DFT results

When interstitial H near the interface of HfO2 on Si(001) (3.7 Å into the Si from interface 1, the upper (001) face of Si against HfO2, bonded to 2 Si at charge +1, bonded to 1 Si at charge -1) is calculated with r2SCAN (remark: one site in one model; its depth differs with its charge; the same calculation in HSE06 missed its lab check), the +1/-1 trap level above the silicon valence band edge is 0.59 eV.
When an ordered monolayer of the thiol C4H10S (R-SH → RS* + ½ H2, R = butyl) on bare (111)-oriented rhodium surface (coverage 4.6 molecules nm⁻², 2 per surface cell) is calculated with rev-vdW-DF2 (remark: this kind of calculation missed its lab check), the z_max(molecules) − z_max(uncoated surface), excluding H atoms is 6.1 Å.
When B on Si's site next to interstitial Li in α-quartz SiO2 in P3221 (charge 0, C1 but nearly C2 symmetry, local vibrational mode: the highest of 4, mostly of atoms other than the defect's B, in a phonon gap) is calculated with r2SCAN (remark: its lab check passed, but had no case like this), the wave number within the harmonic approximation is 1030 cm-1.
When the exchange reaction SnCl4(g) + SiH2I2(g) → SnCl3I(g) + SiH2ClI(g) is calculated with PW6B95-D3(BJ)//ωB97X-D3(BJ) (remark: not checked against measurements), the molar reaction enthalpy ΔrH at T = 298 K is -37.2 kJ/mol.
When the band of the antisymmetric N-H stretch of weakly hydrogen-bonded NH2 bonded to Al (4 modes per cell) at the reacting site before the step N-H* + Hf(NMe2)4 → N-Hf(NMe2)3* + HNMe2 on NH2/H-terminated AlN(10-10) (one NH2 on each surface Al, one H on each surface N) (cell area 0.9 nm²) is calculated with r²SCAN+rVV10, the avg. bond length (stretching bonds) is 1.013 Å and the Cartesian harmonic force constant k coupling the two atoms along their bond is 41.3 eV/Å².
When a Mo atom (in Cl4Mo; bonded to 4 Cl, and to 3 Ru of the surface) of reacted MoCl5 (split into Cl4Mo (on Ru) and Cl (on Ru)) on Ru(0001), with a quarter layer of O in hcp hollows (2×2) (coverage 0.99 per nm²) is calculated with r²SCAN ΔSCF on r²SCAN+rVV10 geometries (remark: not checked against measurements; other products may be lower; less sure for a transition metal in a compound), the Mo 3d5/2 binding energy plus the adsorbate-free surface's work function minus the 3d5/2 binding energy of Mo bonded to 6 C in gaseous molybdenum hexacarbonyl is -0.99 eV, the initial-state part of the Mo 3d5/2 shift (relative to Mo bonded to 6 C in gaseous hexacarbonylmolybdenum, after adding the adsorbate-free surface's work function) is 2.35 eV and the final-state (screening) part of the Mo 3d5/2 shift (relative to Mo bonded to 6 C in gaseous hexacarbonylmolybdenum, after adding the adsorbate-free surface's work function) is -3.34 eV.
When c-Si (Fd-3m) containing 1.5×10²¹ Te atoms per cm³ on lattice sites (3.12 at.%) (periodic dopants in charge state q = 0, undoped lattice parameters from r2SCAN, w/o SOC) is calculated with HSE06 on r²SCAN geometries (remark: not checked against measurements), the spectral weight of the unfolded band at the Fermi surface is 64 %, the projection of the band onto Te atoms at the Fermi surface is 14 % and the site-projected band weight at the Fermi surface (replaced atom, before doping) is 3.1 %.
When InGaZnO4 (R3m) with Sn on 6.25% of the Ga sites (7.7×10²⁰ cm⁻³) (crystal with Ga and Zn in separate layers, periodic array of neutral dopants, at the undoped r2SCAN lattice, no spin-orbit coupling) is calculated with LAK on r²SCAN geometries (remark: the same calculation in HSE06 missed its lab check), the band-filling shift of the absorption edge for as many electrons in the rigid bands of the dopant-free host is 0.979 eV, the optical effective mass of the undoped host in the rigid-band approximation at the same electron concentration is 0.394 m_0 and the unscreened free-carrier plasma energy from rigid filling of the undoped host's conduction bands to the same electron concentration is 1.64 eV.
When an adsorbed nickel cluster of 2 atoms on clean α-Al2O3(0001) (energetically best arrangement flat on the substrate) is calculated with r²SCAN+rVV10 (remark: the flat form isn't level), the d_min(Ni-Ni) in the cluster is 2.19 Å, the d_min(O_surf) is 1.99 Å, the net Bader charge of the cluster is -0.02 e, the cluster net spin magnetic moment from Hirshfeld analysis is 2.0 μ_B and the cluster adhesion energy referenced to the unrelaxed gas-phase cluster in its supported shape (positive means bound) is 3.35 eV.
When an ordered alloy with Si substituting for 1 of 2 Ge atoms in Ge in #227 (charge-neutral GeSi cell with F-43m symmetry, sheared on the (111) plane in the [11-2] direction, remaining stresses relaxed to zero) is calculated with r2SCAN, the d_min(Ge–Si) at peak stress (neighbor pairs of the unstrained lattice) is 2.38 Å and the maximum Ge–Si bond length at peak stress (bonds as defined in the unstrained crystal) is 2.46 Å.
When gaseous Ta(GeH3)Cl4 (name: tetrachloro(germyl)tantalum) is calculated with ωB97M-V//ωB97X-D3(BJ), the Ta 5d character of the excess-electron orbital in the relaxed anion is 73 %, the Cl 3p character of the excess-electron orbital in the relaxed anion is 20 %, the added-electron orbital character not attributable to occupied free-atom shells (geometry-optimized anion) is 6 % and the r_rms of the extra electron's orbital in the relaxed anion is 1.7 Å.
When a Ga atom (neighbours O at 1.81, 1.86 and 1.87 Å; H at 1.69 Å; nearest metal Ga at 2.84 Å; 1.69 Å from the defect) at an O vacancy holding one H (charge 0; as H on metal; the missing O was bonded to 2 Ga and 1 Zn; nearest metals Ga at 1.7 Å, Ga at 1.8 Å, Zn at 2.0 Å, Ga at 3.5 Å and Zn at 3.6 Å) in amorphous oxide with a metal composition of In:Ga:Zn = 1:3:2 is calculated with HSE06 on r²SCAN geometries (remark: a learned potential made the glass; this form is never the stable one in HSE06), the atomic s spin population ρs in the PAW sphere is -0.004 electrons, the p-orbital spin population in the atom's PAW sphere is 0.007 electrons and the local d spin magnetization in the PAW sphere is 0.017 electrons.
We ran r2SCAN on F_O in amorphous Ga-Zn oxide (Ga:Zn = 1:5) (averaged across sites, EF at the CBM, relative to half the F2 and half the O2 energies) (remark: a learned potential made the glass; not checked against measurements) and found that its formation energy in charge state +1 is -0.80 eV.
We ran PBEsol at r²SCAN's lattice on C substituting for O (CO) in wurtzite ZnO (charge state 0, Cs symmetry) and found that its average C–Zn bond length (4 bonds of the defect C, 72-site supercell, single k-point) is 1.981 Å.
When a freestanding (001)-oriented ZrO2 thin film 8 cation layers thick, cut from the ferroelectric orthorhombic Pca2_1 phase (polar along c, added OH⁻/H⁺ ion pairs at 1 per 27 Å² cell, anion on the positive face and cation on the negative) is calculated with r²SCAN on r²SCAN+rVV10 geometries (remark: not checked against measurements), the surface energy σ (mean of both faces, relative to the crystal and free H2O at 0 K) is 1.2 J/m2, the relative energy (references: bulk monoclinic P21/c and free H2O, 0 K) is 306.8 meV per cation and the parent-crystal ΔE vs. bulk monoclinic (P21/c) is 50.0 meV per cation.
When an O atom (bonded to 2 In and 1 Zn; 3.34 Å from the defect) at an O vacancy holding one H (charge +1; as H on metal; the missing O was bonded to 4 In; nearest metals In at 2.0 Å, In at 2.3 Å, In at 2.5 Å, In at 2.7 Å and In at 3.6 Å) in amorphous In-Ga-Zn oxide (In:Ga:Zn = 2:1:1) is calculated with LAK on r²SCAN geometries (remark: such values missed their lab check; a learned potential made the glass; the sign means little, as η is near 1), the C_Q (e²qQ/h) of ¹⁷O is -3.28 MHz.
When Li on Mg's site in rutile MgF2 in P42/mnm (with the pure elements as reservoirs) is calculated with rev-vdW-DF2 with HSE06 band edges (remark: not checked against measurements), the ΔHf (EF = E_VBM + Eg/2) is 2.98 eV and the preferred defect charge q with the electron chemical potential at mid-gap is -1 e.
When gaseous SiCl4 (name: silicon tetrachloride) is calculated with B2GP-PLYP-D3(BJ)//ωB97X-D3(BJ), the ionisation energy (vertical) is 11.79 eV, the adiabatic IP is 11.37 eV and the AEA is 0.64 eV.
We ran HSE06 on r²SCAN+rVV10 geometries on a free-standing (100) slab of monoclinic (P21/c) Hf0.5Zr0.5O2 with 6 cation layers (Hf/Zr in alternate layers, double-sided adsorption, 2 HF per side, cell area 27 Å²) (remark: this method missed its lab check; sensitive to the arrangement of H; the k-mesh can miss a band edge) and found that its mean bulk-based ionization potential (IP) of the top and bottom surfaces is 8.76 eV.
When a surface Co atom (bonded to 9 Co, and to As of the adsorbate; level with the adsorbate-free surface's top heavy atom; one of 2 alike) beside reacted AsH3 (split into As (on Co) and 3 × H (on Co)) on bare (0001)-oriented cobalt surface (surface coverage 1.19 nm⁻²) is calculated with r²SCAN ΔSCF on r²SCAN+rVV10 geometries (remark: its lab check passed, but had no case like this; its calibration, in a metal, may not carry over; other products may be lower; about the mean of a spin-split line), the Co 2p3/2 core-electron binding energy (CEBE) from EF on a scale anchored to one measured line is 778.37 eV.
We ran ωB97M-V/SMD//B3LYP-D4 on the aqueous-phase reaction between H2O and Zr(OH)3(NH2) forming NH3 and Zr(OH)4 (undissociated solutes at 1 mol L⁻¹ in pure water, no explicit solvent molecules) (remark: checked against only a few measurements) and found that its Gibbs free energy of reaction at 25 °C is -66.4 kJ/mol and its electronic reaction energy is -38.8 kJ/mol.
When the gas-phase reaction GeH3(SH) → GeH2 + H2S is calculated with transition-state theory on r²SCAN-D4//PBE0-D3(BJ) (remark: not checked against measurements; the saddle lies below the separated products), the log10 of the high-pressure-limit unimolecular rate constant k∞ in s⁻¹ at 200 °C is -7.0, the log10 of the high-pressure-limit unimolecular rate constant k∞ in s⁻¹ at 300 °C is -3.3 and the log10 of the high-pressure-limit unimolecular rate constant k∞ in s⁻¹ at 400 °C is -0.8.
We ran optB88-vdW//rev-vdW-DF2 on the Langmuir–Hinshelwood reaction IrH(PF3)4* + H* → Ir(PF3)4* + H2* on the Si termination of IrSi(011) (axis convention b < a < c) (remark: this method puts whole depositions too far uphill) and found that its reaction energy relative to isolated adsorbed species, without coadsorbate interactions is 0.20 eV.
When B substituting for Al (BAl) in zinc-blende AlAs in #216 (neutral charge state) is calculated with PBEsol (partly with r²SCAN force constants) + T-matrix (remark: not checked against measurements), the frequency of resonant phonon scattering is 4.1 THz.